Computed values

crystal  case  theory  remark  area-normalised count of contacts from film zirconium to electrode iridium [per nm²]  minimum distance between Zr in the film and Ir in the electrode [Å]  average Zr(film)–Ir(electrode) contact distance [Å]
Pca2_1 Hf0.5Zr0.5O2(111) ferroelectric capacitor with Ir(111) electrodes under short-circuit boundary conditions  6 cation planes thick, ordered alloy, fcc Ir strained to fit the film, abrupt single-domain model, polarization counted from cubic fluorite, at the interface that the polarization points away from  r²SCAN+rVV10  not checked against measurements  13.3  3.06  3.39